Simulation summary

r2SCAN, from the optical spectrum gives the scandium tungsten carbide ScWC₂ (P6₃/mmc, #194) (wavelength: 633, thickness: 10) a plasma energy of the free electrons of 4.26 eV.
r2SCAN predicts that Ba3Mg6Bi5Sb (P-3m1) has a bulk modulus of 36 GPa.